Computed values

r²SCAN+rVV10 run on C20H12Cl2HgN2 (space group P2/c, no. 13) finished: E_form = 0.07 eV/atom
DFT-r2SCAN run on Pd2HfSn (space group Pmmn, no. 59) finished: E_form = -0.71 eV/atom
DFT-r2SCAN run on La2CoCuC (space group P4/mmm) finished: E_form = -0.17 eV/atom
DFT-r2SCAN run on Ti6PdGe2 (space group P-62m, no. 189) finished: E_form = -0.53 eV/atom
DFT-r2SCAN run on Rb2PbSi2O7 (space group C2/c, no. 15) finished: E_form = -2.30 eV/atom
DFT-r2SCAN run on W2CuP3 (space group C2/m) finished: E_form = -0.29 eV/atom
DFT-r2SCAN run on Ba3Mg (space group Cmcm, no. 63) finished: E_form = 0.02 eV/atom
DFT-r2SCAN run on Ba6CuAu3 (space group P21/m, no. 11) finished: E_form = -0.44 eV/atom
DFT-r2SCAN run on Cu2AsS3 (space group Cc) finished: E_form = -0.22 eV/atom
DFT-r2SCAN run on Sc3Fe7Ga2 (space group R-3m, no. 166) finished: E_form = -0.22 eV/atom
r²SCAN+rVV10 run on BaAgAs (space group P-6m2, no. 187) finished: E_form = -0.94 eV/atom
DFT-r2SCAN run on Au5Zn5Al (space group P-1, no. 2) finished: E_form = -0.19 eV/atom